Calculations on NiAs-type MgTe [P63/mmc] (+3% biaxial strain in the (11-20) plane) with r²SCAN yield a total (electronic + ionic) dielectric constant of 23.5. In experiments on unstrained MgTe (β, wurtzite, P63mc), the static permittivity is 6.1. Calculations on Sr4Sb2O [I4mm, no. 107] with PBEsol (remark: doubtful) yield a total (electronic + ionic) dielectric constant of 23.2.